Calculated properties

Q: What does LAK + Boltzmann transport give for titanium adsorption system on fcc iridium (111) with one adsorbed atom per cell (102 Å² surface cell) (remark: the same calculation in r2SCAN missed its lab check)?
A: The diffuse scattering fraction 1 - p (0 for specular scattering) is 0.699, the surface-scattering contribution to the resistivity–thickness product per surface, thick-film limit is 4.14 μΩ cm nm, the diffuse scattering cross-section per defect, σ_diff is 22.6 Å² and the Δ(ρt)/nd with nd in nm⁻² (clean surface as reference) is 1.34 μΩ cm nm.

Task: estimate the LAK + Boltzmann transport result for bcc-W(110) + 1 Al adatom/cell (114 Å² surface cell) (remark: the same calculation in r2SCAN missed its lab check).
Answer: diffuse scattering fraction 1 - p (0 for specular scattering) 0.306, excess resistivity × film thickness per surface, thick-film limit, mean over current directions 5.00 μΩ cm nm, Δρ·d per surface, thick-film limit, I ∥ [001] 6.68 μΩ cm nm, Δρ·d per surface, thick-film limit, I ∥ [11̄0] 3.31 μΩ cm nm, diffuse scattering cross-section per defect, σ_diff 31.6 Å² and Δ(ρt)/nd with nd in nm⁻² (clean surface as reference) 5.16 μΩ cm nm

Q: What does LAK + Boltzmann transport give for CsCl-type IrAl(110) with one surface Al vacancy per cell (101 Å² surface cell) (remark: the same calculation in r2SCAN missed its lab check on pure metals; a wider cell would probably scatter more)?
A: The diffuse scattering fraction 1 - p (0 for specular scattering) is 0.382, the excess resistivity × film thickness per surface, thick-film limit, mean over current directions is 18.67 μΩ cm nm, the Δρ·d per surface, thick-film limit, I ∥ [001] is 8.51 μΩ cm nm, the Δρ·d per surface, thick-film limit, I ∥ [11̄0] is 29.13 μΩ cm nm, the diffuse scattering cross-section per defect, σ_diff is 10.0 Å² and the Δ(ρt)/nd with nd in nm⁻² (clean surface as reference) is 4.86 μΩ cm nm.

Q: What does PBEsol + Boltzmann transport give for C40 VSi2(0001) with a flat, clean surface (primitive surface cell) (remark: the same calculation in r2SCAN missed its lab check on pure metals; a lower electronic state was found but not used)?
A: The diffuse scattering fraction 1 - p (0 for specular scattering) is 0.131, the excess resistivity × film thickness per surface, thick-film limit, mean over current directions is 3.24 μΩ cm nm, the surface-induced resistivity increment times thickness, Δρs·d, per surface (thick film, transport along the lower-resistivity of two orthogonal surface axes) is 2.44 μΩ cm nm, the excess resistivity–thickness product per surface of a thick film for transport along the more resistive of two orthogonal surface directions is 4.05 μΩ cm nm, the surface diffuseness 1 − p of the unrelaxed structure (0 = fully specular) is 0.149 and the fully diffuse value of one surface's contribution to (ρ − ρ0)d in a thick film is 24.70 μΩ cm nm.

Task: estimate the PBEsol + Boltzmann transport result for CsCl-type RuAl(110) under a thin melt-quenched SiO2 layer (layer of 39 atoms per nm², mean of 2 samples, 101 Å² surface cell) (remark: the same calculation in r2SCAN missed its lab check on pure metals; a learned potential made the layer).
Answer: diffuse scattering fraction 1 - p (0 for specular scattering) 0.720, excess resistivity × film thickness per surface, thick-film limit, mean over current directions 7.82 μΩ cm nm, Δρ·d per surface, thick-film limit, I ∥ [001] 4.49 μΩ cm nm and Δρ·d per surface, thick-film limit, I ∥ [11̄0] 11.16 μΩ cm nm

Task: estimate the PBEsol + Boltzmann transport result for Al-terminated θ-CuAl2(100) roughened by a half-monolayer strip of its own atoms between two straight steps (cut with its top layer 1.09 Å above the next (Al) layer, steps about 12.0 Å apart, 115 Å² surface cell) (remark: the same calculation in r2SCAN missed its lab check on pure metals; the bare face reconstructs in this cell).
Answer: diffuse scattering fraction 1 - p (0 for specular scattering) 0.791, excess resistivity × film thickness per surface, thick-film limit, mean over current directions 11.18 μΩ cm nm, per-surface coefficient of the 1/thickness term in thick-film resistivity along [001], parallel to the step edges 8.65 μΩ cm nm and product of film thickness and extra resistivity from each surface of a thick film, in the [010] direction across the step edges 13.69 μΩ cm nm

Task: estimate the r2SCAN + Boltzmann transport result for H adatom on CsCl-type NiAl(110), one per surface cell (93 Å² surface cell) (remark: this method missed its lab check on pure metals).
Answer: diffuse scattering fraction 1 - p (0 for specular scattering) 0.312, excess resistivity × film thickness per surface, thick-film limit, mean over current directions 4.32 μΩ cm nm, Δρ·d per surface, thick-film limit, I ∥ [001] 3.54 μΩ cm nm, Δρ·d per surface, thick-film limit, I ∥ [11̄0] 5.10 μΩ cm nm, diffuse scattering cross-section per defect, σ_diff 10.0 Å² and Δ(ρt)/nd with nd in nm⁻² (clean surface as reference) 1.38 μΩ cm nm

Q: What does r2SCAN + Boltzmann transport give for H/PtAl₂(110) (fluorite structure, 1 adatom/cell) (148 Å² surface cell) (remark: this method missed its lab check on pure metals)?
A: The diffuse scattering fraction 1 - p (0 for specular scattering) is 0.488, the excess resistivity × film thickness per surface, thick-film limit, mean over current directions is 7.09 μΩ cm nm, the Δρ·d per surface, thick-film limit, I ∥ [11̄0] is 6.17 μΩ cm nm, the Δρ·d per surface, thick-film limit, I ∥ [001] is 8.01 μΩ cm nm, the diffuse scattering cross-section per defect, σ_diff is 18.3 Å² and the Δ(ρt)/nd with nd in nm⁻² (clean surface as reference) is 2.66 μΩ cm nm.

Q: What does r2SCAN + Boltzmann transport give for Ru adatom on MnP-type NiSi(010), one per surface cell (114 Å² surface cell) (remark: this method missed its lab check on pure metals)?
A: The diffuse scattering fraction 1 - p (0 for specular scattering) is 0.730, the excess resistivity × film thickness per surface, thick-film limit, mean over current directions is 15.84 μΩ cm nm, the Δρ·d per surface, thick-film limit, I ∥ [100] is 11.71 μΩ cm nm, the Δρ·d per surface, thick-film limit, I ∥ [001] is 19.96 μΩ cm nm, the diffuse scattering cross-section per defect, σ_diff is 38.4 Å² and the Δ(ρt)/nd with nd in nm⁻² (clean surface as reference) is 8.33 μΩ cm nm.

Task: estimate the r2SCAN + Boltzmann transport result for CsCl-structured RuAl(110) dosed with 8.0 C atoms per nm² at random positions and annealed (mean of 2 samples, 101 Å² surface cell) (remark: this method missed its lab check on pure metals).
Answer: diffuse scattering fraction 1 - p (0 for specular scattering) 0.621, excess resistivity × film thickness per surface, thick-film limit, mean over current directions 6.77 μΩ cm nm, Δρ·d per surface, thick-film limit, I ∥ [001] 3.08 μΩ cm nm and Δρ·d per surface, thick-film limit, I ∥ [11̄0] 10.46 μΩ cm nm

Task: estimate the LAK + Boltzmann transport result for bcc Mo(110) roughened by a two-layer-high mound of about one monolayer of its own atoms (112 Å² surface cell) (remark: the same calculation in r2SCAN missed its lab check).
Answer: diffuse scattering fraction 1 - p (0 for specular scattering) 0.777, excess resistivity × film thickness per surface, thick-film limit, mean over current directions 8.46 μΩ cm nm, Δρ·d per surface, thick-film limit, I ∥ [001] 9.91 μΩ cm nm and Δρ·d per surface, thick-film limit, I ∥ [11̄0] 7.01 μΩ cm nm

Task: estimate the PBEsol + Boltzmann transport result for hcp Ru(10-10) with a flat, clean surface (cut with its top layer 0.78 Å above the next, 92 Å² surface cell) (remark: the same calculation in r2SCAN missed its lab check).
Answer: diffuse scattering fraction 1 - p (0 for specular scattering) 0.444, excess resistivity × film thickness per surface, thick-film limit, mean over current directions 3.01 μΩ cm nm, Δρ·d per surface, thick-film limit, I ∥ [12̄10] 3.29 μΩ cm nm, Δρ·d per surface, thick-film limit, I ∥ [0001] 2.73 μΩ cm nm, surface diffuseness 1 − p of the unrelaxed structure (0 = fully specular) 0.372 and fully diffuse value of one surface's contribution to (ρ − ρ0)d in a thick film 6.78 μΩ cm nm

Task: estimate the LAK + Boltzmann transport result for fcc Ir(110) under a thin melt-quenched Al2O3 layer (layer of 52 atoms per nm², mean of 2 samples, 125 Å² surface cell) (remark: the same calculation in r2SCAN missed its lab check; a learned potential made the layer).
Answer: diffuse scattering fraction 1 - p (0 for specular scattering) 0.740, excess resistivity × film thickness per surface, thick-film limit, mean over current directions 5.24 μΩ cm nm, Δρ·d per surface, thick-film limit, I ∥ [11̄0] 4.02 μΩ cm nm and Δρ·d per surface, thick-film limit, I ∥ [001] 6.46 μΩ cm nm

Task: estimate the LAK + Boltzmann transport result for fcc Cu(100) with surface roughness modeled by 0.75 monolayer of extra Cu atoms at randomly chosen lattice positions (mean of 2 samples, 102 Å² surface cell) (remark: the same calculation in r2SCAN missed its lab check).
Answer: diffuse scattering fraction 1 - p (0 for specular scattering) 0.454 and surface-scattering contribution to the resistivity–thickness product per surface, thick-film limit 5.17 μΩ cm nm

Q: What does r2SCAN + Boltzmann transport give for P21/m AuAl(010) with a flat, clean surface (primitive surface cell, cell with β = 92°) (remark: this method missed its lab check on pure metals)?
A: The diffuse scattering fraction 1 - p (0 for specular scattering) is 0.230, the excess resistivity × film thickness per surface, thick-film limit, mean over current directions is 4.71 μΩ cm nm, the Δρ·d per surface, thick-film limit, I ∥ [100] is 6.93 μΩ cm nm, the added resistivity times thickness per surface of a thick film (current perpendicular to [100]) is 2.47 μΩ cm nm, the surface diffuseness 1 − p of the unrelaxed structure (0 = fully specular) is 0.225 and the fully diffuse value of one surface's contribution to (ρ − ρ0)d in a thick film is 20.48 μΩ cm nm.

Q: What does LAK + Boltzmann transport give for face-centered cubic Rh(100) with randomly deposited, annealed F at an areal density of 7.8 atoms/nm² (mean of 2 samples, 116 Å² surface cell) (remark: the same calculation in r2SCAN missed its lab check)?
A: The diffuse scattering fraction 1 - p (0 for specular scattering) is 0.884 and the surface-scattering contribution to the resistivity–thickness product per surface, thick-film limit is 5.83 μΩ cm nm.